HfTiN2O in I4mm | r2SCAN | formation energy from the elements: -2.35 eV/atom